Calculated properties

With r2SCAN, we obtain for the Al-Cl pair (Al on Cu's site and Cl on Cu's site) in copper (Fm-3m, No. 225) (108-site supercell, 2.94 Å apart, on lattice sites 2.53 Å apart, sharing no host neighbours) a change in the relaxation volume on pairing of 0.8 Å³, a largest displacement of a host atom of 0.15 Å, a Bader charge of Al of 1.64 e, a shortest Al-Cu distance of 2.49 Å, a displacement of Al off the lattice site of 0.10 Å and a Bader charge of Cl of -0.63 e.